- AgSbP2S6 [P21]: r2SCAN meta-GGA static dielectric constant 13.4
- RbTaOCl4 [P2/c]: r2SCAN+rVV10 static dielectric constant 7.4